Simulation summary

At the r2SCAN+rVV10 level, Ca1 Nb2 O6 Sr1 (I-42m, #121) shows an E_form of -3.11 eV atom⁻¹.
At the DFT-PBEsol level, Sc2 Te1 (C2/m, #12) shows an E_form of -0.79 eV atom⁻¹.
According to DFT (LDA), Bi1 Ca1 O3 (R-3, #148) (remark: doubtful: it includes the strain energy of another functional's geometry) has an E_form of -2.14 eV atom⁻¹.
According to LAK, D019 WCo₃ (remark: doubtful: it includes the strain energy of another functional's geometry) has an E_form of 0.32 eV atom⁻¹.
According to AM05, FeNi3B2 (C2) (remark: doubtful: it includes the strain energy of another functional's geometry) has an E_form of -0.35 eV atom⁻¹.
At the DFT (LDA) level, In1 La1 Zn2 (Pmma, #51) (remark: doubtful: it includes the strain energy of another functional's geometry) shows an E_form of -0.39 eV atom⁻¹.
At the PET-OMAD-S (machine-learned potential) level, SrAgAl3Ga3 (P4mm) shows an E_form of -0.23 eV atom⁻¹.
According to PET-OMAD-S (machine-learned potential), TaNb2Si6 (C222) has an E_form of -0.63 eV atom⁻¹.
According to DFT-HSE06, In3 La3 Rh2 (C2/m, #12) (remark: doubtful: it includes the strain energy of another functional's geometry) has an E_form of -0.85 eV atom⁻¹.
According to DFT-PBEsol, TaAg4 (I4/m) has an E_form of 0.32 eV atom⁻¹.
At the r2SCAN-L level, Ti7Cu3Al4 (P4mm) (remark: doubtful: it includes the strain energy of another functional's geometry) shows an E_form of -0.28 eV atom⁻¹.
According to PET-MAD-S 1.6+D3(BJ) (machine-learned potential), Mo2 S5 Se3 Sn2 (Cm, #8) has an E_form of -0.52 eV atom⁻¹.
According to DFT-PBEsol, Nb3 Si2 (P4/mbm, #127) has an E_form of -0.71 eV atom⁻¹.
At the WC level, Ba2 Br1 Cl3 H2 (Pm, #6) (remark: doubtful: it includes the strain energy of another functional's geometry) shows an E_form of -1.91 eV atom⁻¹.
At the vdW-DF2 level, Ac1 Cu1 F6 (R-3m, #166) (remark: doubtful: it includes the strain energy of another functional's geometry) shows an E_form of -3.05 eV atom⁻¹.
According to DFT-PBEsol, Pd12 Sn3 W1 (P4/mmm, #123) has an E_form of -0.41 eV atom⁻¹.
According to DFT (LDA), Hf1 Mo2 O8 (P-3m1, #164) (remark: doubtful: it includes the strain energy of another functional's geometry) has an E_form of -2.66 eV atom⁻¹.
According to PET-OMat-S (machine-learned potential), Ag4 Al1 Zn5 (P4/mmm, #123) has an E_form of -0.04 eV atom⁻¹.
According to PET-OMat-S (machine-learned potential), Ag2 Al8 Cu2 Ni1 Pt3 (Fmm2, #42) has an E_form of -0.41 eV atom⁻¹.
According to DFT-PBEsol, Ba1 Co1 O6 Pb1 U1 (F-43m, #216) has an E_form of -2.22 eV atom⁻¹.
According to PET-OMAD-S (machine-learned potential), Cu2 Rh1 Sc1 (I4/mmm, #139) has an E_form of -0.46 eV atom⁻¹.
At the DFT-PBEsol level, Ga4 In1 P4 Sb1 (Cm, #8) shows an E_form of -0.28 eV atom⁻¹.
At the BLYP level, Au11 Ba1 Zn1 (C2/m, #12) shows an E_form of -0.29 eV atom⁻¹.
At the PET-OMAD-S (machine-learned potential) level, Ga2 Ir1 Sc1 (P2₁/m, #11) shows an E_form of -0.74 eV atom⁻¹.
According to PET-OMat-S (machine-learned potential), Cd2 S2 Se1 Te3 Zn4 (C2, #5) has an E_form of -0.41 eV atom⁻¹.
According to DFT-HSE06, Nb1 Pt3 Rh1 (Cmcm, #63) (remark: doubtful: it includes the strain energy of another functional's geometry) has an E_form of -0.67 eV atom⁻¹.
At the r2SCAN+SOC level, Ru1 S1 Zr6 (P-1, #2) (remark: doubtful: it includes the strain energy of another functional's geometry) shows an E_form of -0.53 eV atom⁻¹.
At the DFT-r2SCAN level, Cu8 Ni1 Pd3 Si4 (Immm, #71) shows an E_form of -0.19 eV atom⁻¹.
According to DFT (LDA), Au3 In1 Pd3 Sb1 (Pm, #6) (remark: doubtful: it includes the strain energy of another functional's geometry) has an E_form of -0.26 eV atom⁻¹.
According to rev-vdW-DF2, Hf2 Se8 Ti1 Zr1 (C2/m, #12) (remark: doubtful: it includes the strain energy of another functional's geometry) has an E_form of -1.32 eV atom⁻¹.
According to PET-OMat-S (machine-learned potential), Zn4SeTe2S (Cm) has an E_form of -0.57 eV atom⁻¹.
At the r2SCAN+rVV10 level, Co5 Ni1 (P-62m, #189) shows an E_form of -0.02 eV atom⁻¹.